First-principles data

crystal, symmetry, functional, cell length a [angstrom], length of lattice vector c [angstrom], theoretical density [g/cc], mean nearest-neighbour distance [angstrom], experiment
Ni2Ge, #194, PBE, 4.030, 5.100, 8.799, 2.401, "a = 3.95, c = 5.04 Å (NiAs type, composition may deviate from nominal)"